According to PET-MAD-S 1.6 (machine-learned potential), Ba₄TeO₃ (Pm3̄m) has a bulk modulus B of 46 GPa. At the DFT (PBEsol) level, TiSiO₄ (Pnc2) shows a bulk modulus B of 263 GPa.